Computed values

We ran r²SCAN+rVV10 on Nb₃Ge(100) (Pm-3n)/BeO(10-10) (P6₃mc) and found that its d_min (film–substrate) is 2.17 angstrom and its interface dipole Δ is 0.309 eV.